Computed values

Within PBEsol on r2SCAN geometries, silicon on an aluminum site at an antiphase domain boundary lying on (110) in RuAl in No. 221 (displacement vector 1/2[1-11], after lateral displacement from the ideal structure) (remark: not checked against measurements) is found to have a ΔE_seg (site adjacent to the fault plane, nearest position, negative = segregation favored) of 0.264 eV and a segregation energy at the lowest-energy site near the fault (negative = bound) of 0.020 eV. Ca replacing Cu at the peak of the γ-surface path for a 1/2[1-10] displacement on (110) in Cu in No. 225 was studied in PBEsol on r2SCAN geometries (remark: not checked against measurements), where its ΔE_seg (site adjacent to the fault plane, nearest position, negative = segregation favored) equals -0.576 eV. Within RPBE on rescaled rev-vdW-DF2 geometries, Si-terminated IrSi(011) with one Ir atom 0.8 Å below the surface replaced by Zn (indices refer to a cell with b < a < c) (remark: the same calculation in rev-vdW-DF2 missed its lab check on pure metals; reference state: a whole plane shifted sideways, so it may depend on the slab's size) is found to have an energy change on moving the impurity to this site from an equivalent site 3.5 Å below the surface of -0.29 eV. Within RPBE on r2SCAN geometries, Os replacing Al at the peak of the γ-surface path for a 1/6[11-2] displacement on (111) in Al in No. 225 (remark: not checked against measurements) is found to have a ΔE_seg (site adjacent to the fault plane, nearest position, negative = segregation favored) of 0.149 eV and a segregation energy at the lowest-energy site near the fault (negative = bound) of -0.056 eV. Mo replacing W at the peak of the γ-surface path for a 1/2[1-11] displacement on (110) in W in No. 229 was studied in r2SCAN (remark: not checked against measurements), where its ΔE_seg (site adjacent to the fault plane, nearest position, negative = segregation favored) equals -0.048 eV and its change in fault energy per 1% of sites, estimated for a dilute random solid solution equals -3.9 mJ/m². Within HSE06 on r2SCAN geometries (VASP), Zr substituting for Ga at an extrinsic stacking fault (ESF) on (111) in GaAs in No. 216 (charge state +1) (remark: not checked against measurements; uncertain by about 0.005 eV from the potential step across the fault) is found to have a dopant segregation energy at the site closest to the fault plane, taken from the side of the polar fault with the lower dopant energy, negative values meaning segregation is favored of -0.090 eV. Substitutional Li solute on the Zn site at a coherent (111) twin boundary in ZnSe in No. 216 (twinned by rotation, not reflection, net charge -1) was studied in HSE06 on r2SCAN geometries (remark: not checked against measurements), where its dopant segregation energy at the site closest to the fault plane, taken from the side of the polar fault with the lower dopant energy, negative values meaning segregation is favored equals -0.001 eV. La on Rh's site at the intrinsic stacking fault on (111) in Rh in Fm-3m was studied in RPBE on r2SCAN geometries (remark: not checked against measurements), where its ΔE_seg (site adjacent to the fault plane, nearest position, negative = segregation favored) equals -0.214 eV.